hydroxylated m-HfO2(001) (7.6 μ-OH per nm²), band of the O-H stretch of OH bonded to two Hf (one mode per cell) at the reacting site before the step O-H* + (O)2HfCl2* → (O)3HfCl* + HCl (earlier: HfCl4 binds at O-H and loses Cl as HCl, then the grafted group loses Cl as HCl to another O-H; one surface proton had also moved), 1.1 nm² cell by r2SCAN+rVV10 → ⟨d⟩ of the stretching bonds 0.961 angstrom, axial component of the bond's Cartesian interatomic force constant 49.5 eV/Å²
OH-terminated α-cristobalite SiO2(101) with 4.9 single Si-OH groups per nm², band of the O-H stretch of weakly hydrogen-bonded OH bonded to Si (the higher in wavenumber of 2 such; one mode per cell) at the reacting site before the step Ga-O-H* + HfCl4 → Ga-O-HfCl3* + HCl (earlier: GaMe3 binds at O-H and loses Me as CH4, then H2O replaces the grafted group's Me with OH, releasing CH4 (twice)), 1.6 nm² cell by PBEsol (remark: another conformer than in r2SCAN+rVV10) → ⟨d⟩ of the stretching bonds 0.978 angstrom
β-phase Si3N4 (0001) surface with areal densities of 6.0 NH2/nm² and 6.0 NH/nm², band of the N-H stretch of weakly hydrogen-bonded NH2 bonded to Hf and Si (the lower in wavenumber of 2 such; one mode per cell) at the reacting site after the step N-H* + HfBr4 → N-HfBr3* + HBr, 1.5 nm² cell by PBEsol (remark: the product may have lower forms) → ⟨d⟩ of the stretching bonds 1.039 angstrom
Si(111) with a full monolayer of OH groups in on-top sites, band of the antisymmetric Si-C stretch of CH3 bonded to Si (mixed with the rock of CH3 bonded to Si; 2 modes per cell) at the reacting site after the step O-H* + SiMe3(NMe2) → O-SiMe3* + HNMe2, 1.2 nm² cell by PBEsol (remark: an idealized termination; the product may have lower forms) → ⟨d⟩ of the stretching bonds 1.867 angstrom
a-InGaZnO4 surface at a coverage of 6.9 OH/nm², band of the Ga-O stretch of O bonded to Ga and Si (the higher in wavenumber of 2 such; one mode per cell) at the reacting site after the step O-H* + O-Si(SiCl3)Cl2* → (O)2Si(SiCl3)Cl* + HCl (earlier: Si2Cl6 binds at O-H and loses Cl as HCl; SiCl3 = trichlorosilyl), 1.2 nm² cell by PBEsol (remark: one small patch, and a learned potential made the glass; another conformer than in r2SCAN+rVV10; the product may have lower forms) → ⟨d⟩ of the stretching bonds 1.806 angstrom
clean Ru(0001), band of the symmetric C-H stretch of CH3 bonded to C (2 modes per cell) at the reacting site before the step ZnEt* → Zn* + Et* (earlier: ZnEt2 dissociates at its bond to Et), 1.0 nm² cell by rev-vdW-DF2 → ⟨d⟩ of the stretching bonds 1.105 angstrom